Calculated properties

compound & symmetry & theory & result \\
\hline
orthorhombic PaO$_{2}$Cl & Cmcm, orthorhombic & r2SCAN+rVV10 & electron mass within layers 10 m_e; electron density of states mass 19 m_e; effective density of conduction states at 300 K 2e+21 per cm³; distance to the next conduction band 0.00 eV; hole mass 1.0 m_e; hole mass within layers 0.88 m_e \\
Sr2ZnGe2 & C2/m & DFT-r2SCAN & plasma frequency 1.18 eV; rms Fermi velocity 4.15 ×10⁵ m/s; resistivity times mean free path 157 ×10⁻¹⁶ Ω m²; lowest plasma frequency 0.89 eV; highest plasma frequency 1.47 eV; resistivity times mean free path along best axis 106 ×10⁻¹⁶ Ω m² \\
Mg5Ag4In4 & I4/m & DFT-r2SCAN & interband ε2 (0.5 eV) 146; interband ε2 (0.75 eV) 81; interband ε2 (1 eV) 52; interband ε2 (1.25 eV) 35; interband ε2 (1.5 eV) 41; interband ε2 (2 eV) 17 \\
orthorhombic Ba$_{2}$NbMoN$_{5}$ & Cmc2$_{1}$, orthorhombic & DFT-r2SCAN & bulk modulus 90 GPa \\
tetragonal ordered Hf$_{1.5}$Zr$_{0.5}$Zn & P4/mmm, tetragonal & DFT-r2SCAN & unscreened plasma energy of free electrons 3.46 eV; least unscreened plasma energy over polarisations 1.88 eV; lowest plasmon 16.39 eV; sunlight absorbed by an opaque piece 43 %; daylight through a 10 nm film 22 %; width of hyperbolic range 0.00 eV \\
Eu4Bi3 & I-43d & r2SCAN+rVV10 & band centre from the Fermi level (filled shells, Bi 6p) -1.65 eV \\
tetragonal SrCrF$_{4}$ & I4/mcm, tetragonal & r2SCAN+U & mean spins with what they induce (Cr) 4 μB \\
ilmenite cadmium metastannate & - & DFT-r2SCAN & mean Bader basin volume (Cd) 14.7 Å³; mean Bader basin volume (Sn) 10.3 Å³; mean Bader basin volume (O) 13.4 Å³ \\
monoclinic Tl$_{2}$Cu$_{3}$PdF$_{12}$ & C2, monoclinic & DFT-r2SCAN & electron mass (along b) 3.5 m_e; electron mass (at 9° from the normal to the bc plane) 4.3 m_e; electron mass (at 9° from c) 26 m_e \\
hexagonal V$_{2}$AuC & P6$_{3}$/mmc, hexagonal & DFT-r2SCAN & volume 12.4 Å³ per atom \\
monoclinic AgGe$_{2}$As$_{3}$ & Cc, monoclinic & DFT-r2SCAN & elastic constant (C46) -6.1 GPa \\
CoPt & C2/m & DFT-r2SCAN & sizes of spin moments (with spin-orbit coupling, Co) 2.15 μB; sizes of spin moments (with spin-orbit coupling, Pt) 0.41 μB; net spin moment (with spin-orbit coupling) 2.42 μB per formula unit \\
Na2TlGdI6 & C2 & r2SCAN+rVV10 & net moment 0.70 μB per atom \\
triclinic W$_{2}$OF$_{8}$ & P1, triclinic & r2SCAN+U+rVV10 shifted to the HSE06 gap & refractive index at 589 nm (at 33° from b) 1.71; refractive index at 589 nm (at 35° from a) 1.81; refractive index at 589 nm (at 21° from c) 2.39 \\
monoclinic Ag$_{4}$Zn$_{5}$Al$_{2}$ & P2/m, monoclinic & DFT-r2SCAN & states at the Fermi level per eV per atom of its element (Ag 4d) 0.042; states at the Fermi level per eV per atom of its element (Zn 3d) 0.005; states at the Fermi level per eV per atom of its element (Al 3p) 0.28 \\
HfRhIrSn & F-43m & DFT-r2SCAN & electrons per atom (filled shells, Sn 5s) 1.3; band centre from the Fermi level (filled shells, Sn 5s) -9.34 eV; electrons per atom (filled shells, Sn 5p) 2.8; band centre from the Fermi level (filled shells, Sn 5p) -4.83 eV \\
monoclinic K$_{2}$AgU$_{2}$Se$_{6}$ & C2/m, monoclinic & r2SCAN+rVV10 & mean Bader basin volume (K) 22.0 Å³; mean Bader basin volume (Ag) 21.2 Å³; mean Bader basin volume (U) 20.1 Å³; mean Bader basin volume (Se) 37.0 Å³ \\
orthorhombic Ba$_{4}$RhO & Cmcm, orthorhombic & DFT-r2SCAN & electrons per atom (filled shells, Ba 5p) 5.9; band centre from the Fermi level (filled shells, Ba 5p) -14.19 eV; electrons per atom (filled shells, Rh 4d) 9.1; band centre from the Fermi level (filled shells, Rh 4d) -1.72 eV; electrons per atom (filled shells, O 2p) 5.2; band centre from the Fermi level (filled shells, O 2p) -3.99 eV \\
monoclinic Zr$_{2}$RhAu$_{6}$ & C2/m, monoclinic & DFT-r2SCAN & interband ε2 (0.5 eV) 47; interband ε2 (0.75 eV) 36; interband ε2 (1 eV) 27; interband ε2 (1.25 eV) 26; interband ε2 (1.5 eV) 24; interband ε2 (2 eV) 23 \\
CaAg2Al & Pnma & DFT-r2SCAN & colour CIELAB (L*) 85; colour CIELAB (a*) 0.00; colour CIELAB (b*) -1; colour CIELAB (C*) 1 \\
orthorhombic ZnMnSnO$_{4}$ & Imma, orthorhombic & DFT-HSE06 & calculated least direct gap 1.11 eV; calculated band gap with spin-orbit coupling 1.11 eV \\
monoclinic Ba$_{2}$NbN$_{3}$ & C2/c, monoclinic & DFT-HSE06 & calculated band gap 2.93 eV \\
tetragonal Zr$_{3}$Rh$_{2}$Au & P4/mmm, tetragonal & DFT-r2SCAN & density 10.2 g/cm³ \\
triclinic Rb$_{2}$TiSeS$_{2}$ & P$\bar{1}$, triclinic & r2SCAN+rVV10 & nearest neighbours (Ti–S) 2.19 Å; nearest neighbours (Ti–Se) 2.34 Å; nearest neighbours (Rb–S) 3.37 Å \\